{"compound": "wurtzite AlN", "system": "Sc-vacancy pair (ScAl–VAl), charge 0, spin 3/2, about Cs symmetry, nucleus: Al with 4 N at 1.88 to 1.89 Å, 1.89 Å from the atom with the most spin, mean of 2 alike", "method": "DFT-HSE06", "remark": "the isotropic part lacks core polarization", "smallest-magnitude principal component of A(²⁷Al) [MHz]": -6.62, "principal ²⁷Al hyperfine coupling of second-largest magnitude [MHz]": -7.98, "largest-magnitude principal component of A(²⁷Al) [MHz]": -8.19}
{"compound": "corundum (Al2O3)", "system": "Hf-Hf pair (HfAl–HfAl), charge -1, spin 1/2, about Ci symmetry, nucleus: Al with 6 O at 1.83 to 1.99 Å, 3.23 Å from the atom with the most spin, mean of 2 alike", "method": "DFT-HSE06", "remark": "the isotropic part lacks core polarization", "smallest-magnitude principal component of A(²⁷Al) [MHz]": 19.6, "principal ²⁷Al hyperfine coupling of second-largest magnitude [MHz]": 19.9, "largest-magnitude principal component of A(²⁷Al) [MHz]": 21.1}